1. P in Si(001) exposed to Br at Δμ_Br = −0.43 eV: VASP (PBE) surface energy 0.730 J/m², clearing potential -0.938 eV, mean surface stress -0.0959 N/m, distance to a phase boundary 0.47 eV, segregation energy -0.979 eV